DFT results

Task: estimate the TASK on r2SCAN geometries result for MgZnO₂ (Pmc2₁) containing 6.6×10²⁰ cm⁻³ Mo dopants on Mg sites (Mo occupancy of 3.12% of the Mg sites) (ordered alloy, periodic array of neutral dopants, at the undoped r2SCAN lattice, site symmetry 1, no spin-orbit coupling) (remark: the same calculation in HSE06 missed its lab check; another form is close in energy, and other methods may prefer it; dopant states pin the Fermi level, so the carrier count is an estimate).
Answer: rigid-band electron optical mass along [100] of the dopant-free host at the same carrier concentration 0.414 mₑ, electron optical effective mass along b from the rigid bands of the pristine host at equal carrier density 0.441 mₑ and free-carrier optical mass for light polarised along c (rigid-band host, equal electron concentration) 0.428 mₑ

Q: What does TASK on r2SCAN geometries give for MgZnO₂ (Pmc21) with Al replacing 6.25% of the Zn atoms, i.e. 1.3×10²¹ Al atoms per cm³ (ordered alloy, periodic array of neutral dopants, at the undoped r2SCAN lattice, no spin-orbit coupling) (remark: the same calculation in HSE06 missed its lab check)?
A: The rigid-band electron optical mass along [100] of the dopant-free host at the same carrier concentration is 0.502 mₑ, the electron optical effective mass along b from the rigid bands of the pristine host at equal carrier density is 0.531 mₑ and the free-carrier optical mass for light polarised along c (rigid-band host, equal electron concentration) is 0.513 mₑ.

Task: estimate the r²SCAN result for MgZnO₂ (Pmc2₁) containing 6.6×10²⁰ cm⁻³ In dopants on Mg sites (In occupancy of 3.12% of the Mg sites) (ordered alloy, periodic array of neutral dopants, at the undoped r2SCAN lattice, no spin-orbit coupling) (remark: the same calculation in HSE06 missed its lab check).
Answer: rigid-band electron optical mass along [100] of the dopant-free host at the same carrier concentration 0.429 mₑ, electron optical effective mass along b from the rigid bands of the pristine host at equal carrier density 0.448 mₑ and free-carrier optical mass for light polarised along c (rigid-band host, equal electron concentration) 0.439 mₑ

Q: What does r²SCAN give for MgZnO₂ (Pmc21) with Al replacing 12.5% of the Mg atoms, i.e. 2.6×10²¹ Al atoms per cm³ (ordered alloy, periodic array of neutral dopants, at the undoped r2SCAN lattice, no spin-orbit coupling) (remark: the same calculation in HSE06 missed its lab check)?
A: The rigid-band electron optical mass along [100] of the dopant-free host at the same carrier concentration is 0.591 mₑ, the electron optical effective mass along b from the rigid bands of the pristine host at equal carrier density is 0.612 mₑ and the free-carrier optical mass for light polarised along c (rigid-band host, equal electron concentration) is 0.599 mₑ.